* hydroxylated α-cristobalite SiO2(101) (single silanols, 4.9 OH/nm²), band of the antisymmetric deformation of CH3 bonded to Mo (2 modes per cell) at the reacting site after the step O-MoCl4* + AlMe3 → O-MoMeCl3* + AlMe2Cl (earlier: MoCl5 binds at O-H and loses Cl as HCl), supercell cross-section 1.6 nm²: GGA-PBEsol (remark: such values missed their lab check in r2SCAN+rVV10; the product may have lower forms) intensity-weighted mean harmonic frequency 1341 cm^-1